First-principles data

formula; system; method; remark; energy relative to AcB CaB stacking [meV per unit cell]; van der Waals gap (distance between facing atomic planes) [Å]
bilayer of BiTeI (Te-Bi-I from the bottom) on BiTeI (I-Bi-Te from the bottom) midway between AcB CaB and AcB AbC stacking; sites lettered from the bottom, anions in capitals; DFT-LDA; not checked against measurements; 36.59; 3.052